Computed values

[r²SCAN+rVV10] OH-terminated amorphous SiO2 (4.1 OH nm⁻²), gain peak (mostly the symmetric C-H stretch of CH3 bonded to C) in the infrared difference spectrum (after less before, reacting groups only, field normal to the surface, 20 cm-1 line width) of the step O-H* + SiMe3(NEt2) → O-SiMe2(NEt2)* + CH4, 1.5 nm² cell (remark: such values missed their lab check in r2SCAN+rVV10; one small patch, and a learned potential made the glass; the product may have lower forms): harmonic frequency ω = 3025 1/cm